First-principles data

- monoclinic HfO₂ [P2₁/c], Re_Hf center, μ_tot(q = +3) = 0 μB, μ_tot(q = +2) = 1 μB: hybrid DFT (HSE06) (remark: the host also self-traps holes; such barriers missed their lab check, and real ones can be far lower) classical hole-capture energy barrier from the crossing of the configuration-coordinate curves, initial charge +2 0.04 eV, Marcus activation energy for hole capture by the defect in charge state +2 0.03 eV